Simulation summary

formula & space group & system & method & density of states within about 0.4 eV of the Fermi level [states/eV per atom] \\
\hline
Ti10CuSb5 & C2 & neutral interstitial O, simulation box of 32 atoms & hybrid DFT (HSE06) & 0.539 \\